Ag11NaSb4O16 [P2, monoclinic] | HSE06 | enthalpy of formation -0.73 eV/atom
NiGe4 [P4/nbm] | LDA (remark: doubtful: it includes the strain energy of another functional's geometry) | enthalpy of formation -0.06 eV/atom